monoclinic CsAgHfTe₃ in P2₁/m | r2SCAN+rVV10 | density: 6.58 g/cm^3 | energy relative to the most stable decomposition products: -3 meV atom⁻¹ | cohesion energy: 3.95 eV atom⁻¹
cubic Ba₂AuBi in Fm3̄m | QSGW | lowest direct quasiparticle bandgap at the QSGW level: 1.41 eV
tetragonal Ba₃Cu₂ScInO₅Te₂ in I4mm | HSE06 | net spin moment: 0.0 μB/atom
rhombohedral Mo₃S₃I in R3̄ | r2SCAN | heat of formation: -0.7 eV atom⁻¹
Sr2IrSi in Amm2 | r2SCAN+rVV10 | heat of formation: -0.5 eV atom⁻¹
Ca2MnAsN in P4/mmm | r2SCAN | net spin moment: 0.0 μB/atom
Ta15C13 in C2/m | r2SCAN | incompressibility: 295 GPa
orthorhombic K₁₂SiTe₃F₁₀ in Cmmm | HSE06 | theoretical electronic band gap: 3.4 eV